First-principles data

formula & symmetry & system & method & remark & result \\
\hline
Ca3CoIn3Sn2 & P-62m & - & r2SCAN meta-GGA & - & mean density of states in a window of roughly ±0.4 eV centred on E_F 0.484 states/eV per atom \\
orthorhombic C8 Nb1 Ta6 W1 & Immm & neutral Ta vacancy (site 1 of 3), 32-atom supercell, elemental reference states & r2SCAN meta-GGA & doubtful & E_f 3.55 eV \\
cubic CmAs(001) surface & Fm-3m & 8.7 Å slab & HISS & - & net spin moment 3.50 μB per atom \\
monoclinic As2 In3 P1 & Pm & S incorporated on the P sublattice (site 1 of 2), on 1 of 4 sublattice sites & r2SCAN+rVV10 & doubtful & energy of substitution -0.08 eV \\